Ru₃Ir₃Co(112̄0) surface in R3m, No. 160, 6.7 Å film | PET-OMat-S (machine-learned potential) | E_surf: 2.74 J m⁻²
Ga₃AlAs₃Sb(112̄0) surface in R3m, No. 160, 10.2 Å film | DFT (r2SCAN) | E_vac − E_CBM: 4.19 eV
Ir₄Co(110) surface in I4/m, No. 87, 4.2 Å film | DFT-LDA (remark: doubtful: it includes the strain energy of another functional's geometry) | E_surf: 4.30 J m⁻²
Ga₂BiSb in P4̄m2, No. 115 | DFT (r2SCAN) | calculated band-gap energy: 0.00 eV
Hf₂Ti₆C₅ in Cm, No. 8, hafnium-site vanadium (4-fold site), 1 in 4 | hybrid DFT (HSE06) | substitution energy E_sub: 0.32 eV
CaRh₃O₄ in Pm3̄n, No. 223, neutral oxygen monovacancy, 32-atom cell | HISS (remark: doubtful: the average over energy may be far from the value at the Fermi level itself, and can even change the other way) | DOS within ~0.4 eV of EF: 0.411 states/eV per atom
tetragonal LaNbO₄(101) surface, 14.6 Å film | hybrid DFT (HSE06) | E_surf: 0.92 J m⁻²
Au2Ga2Sb in P63/mmc, (0001) surface, 19.2 Å film | DFT (r2SCAN) | work function φ: 4.22 eV
Ni2Cu7 in P-62m, Pd substituting for Cu (13-fold site), 7.14% Pd | DFT (r2SCAN) | DOS within ~0.4 eV of EF: 0.645 states/eV per atom
NbPtGe in Pnma | PET-OMat-S (machine-learned potential) | Hill-averaged shear modulus GH: 66.94 GPa | Hill-averaged Young's modulus: 180.4 GPa | νH: 0.347 | longitudinal sound velocity vl (polycrystalline): 4.834 km s⁻¹ | polycrystalline shear wave velocity: 2.338 km s⁻¹ | Debye temperature from elastic constants: 308.6 K
Zr₃TaSe₈, two-dimensional structure | HSE03 | work function φ: 5.11 eV
ordered BaSe₀.₅Te₀.₅ in R3̄m, No. 166 | DFT (PBEsol) | formation energy from the elements: -1.92 eV per atom
La4Co3NiO10 in P-1 | hybrid DFT (HSE06) | maximum spin magnetic moment on a single atom: 2.615 μB
Ca3Ir4Si4 in I-42m, Co substituting for Ir, 1 in 12 | HSE12 | DOS within ~0.4 eV of EF: 0.330 states/eV per atom
HfNi₂Te₃(110) surface in C2/m, No. 12, 11.2 Å film | DFT (PBEsol) | work function φ: 4.58 eV
BS₂ in P2₁/c, No. 14 | r²SCAN+D3(BJ) | unit cell dimension a: 6.814 angstrom | b-axis lattice constant: 10.54 angstrom | unit cell dimension c: 7.711 angstrom | lattice parameter β (conventional cell): 117.6 degrees